Simulation summary

At the hybrid DFT (HSE06) level, BaZn7O8 in P3m1 shows a net spin moment of 0.00 μ_B/atom.